r²SCAN gives rhombohedral Cr2Se3 (biaxially strained by +1.2% in the (0001) plane) (remark: doubtful) a density of states within about 0.2 eV of the Fermi level of 0.069 states/eV per atom and a spin polarisation near the Fermi level of 90.36 %.
LDA gives GeSe (space group P63/mmc, #194) a density of states within about 0.2 eV of the Fermi level of 0.183 states/eV per atom, a mean Fermi velocity of 6.974 10⁵ m/s, an energy relative to the Pnma structure of 65.67 meV/atom, a shear modulus (Hill average) of 35.74 GPa, a Young's modulus (Hill average) of 90.78 GPa and a Poisson's ratio (Hill average) of 0.270.
LDA gives TaNbN (space group Cm) (+0.8% biaxial strain in the (001) plane) a density of states within about 0.2 eV of the Fermi level of 0.383 states/eV per atom.
r²SCAN gives WMn2Sn (space group Fm-3m, #225) (remark: doubtful) a density of states within about 0.2 eV of the Fermi level of 0.204 states/eV per atom.
GGA-PBEsol gives Ru2IrNi2Al5 (space group P4mm, #99) (biaxially strained by +0.75% in the (001) plane) a density of states within about 0.2 eV of the Fermi level of 0.452 states/eV per atom, an energy relative to the unstrained cell of 1.492 meV/atom and a mean in-plane stress, positive in tension of 2.667 GPa.
revPBE predicts that VNbO4 (space group Cmmm, #65) has a density of states within about 0.2 eV of the Fermi level of 0.540 states/eV per atom, a spin polarisation near the Fermi level of 82.94 % and a largest spin moment on one atom of 1.492 μB.
GGA-PBE predicts that AgCu3Ni2Sn2 (space group Pm, #6) (biaxially strained by -1% in the (001) plane) has a density of states within about 0.2 eV of the Fermi level of 0.418 states/eV per atom.
GGA-PBEsol predicts that Na2AuNbO4 (space group P-6m2) (remark: doubtful: the k-mesh, or the interpolation on it, may be too coarse) has a density of states within about 0.2 eV of the Fermi level of 0.158 states/eV per atom.
GGA-PBEsol predicts that TiTaC2 (space group R-3m, #166) (+1% axial strain in the [0001] direction) has a density of states within about 0.2 eV of the Fermi level of 0.299 states/eV per atom, a mean Fermi velocity of 6.759 10⁵ m/s, an energy relative to the unstrained cell of 1.484 meV/atom and a uniaxial stress, positive in tension of 4.648 GPa.
BLYP gives Th2Cu (space group I4/mcm, #140) (remark: doubtful) a density of states within about 0.2 eV of the Fermi level of 1.167 states/eV per atom.
r²SCAN gives Sr2AlFeO6 (space group P4/mmm, #123) a density of states within about 0.2 eV of the Fermi level of 0.239 states/eV per atom, a spin polarisation near the Fermi level of -22.32 % and a largest spin moment on one atom of 2.618 μB.
GGA-PBE predicts that Ag2AuSn (space group F-43m) has a density of states within about 0.2 eV of the Fermi level of 0.236 states/eV per atom and a mean Fermi velocity of 10.33 10⁵ m/s.